First-principles data

Compound, Space group, Functional, net spin moment [μB per atom]
ScAl3O6, Cm, r²SCAN, 0.00
Hg3Au, "Pm-3m, no. 221", r²SCAN, 0.00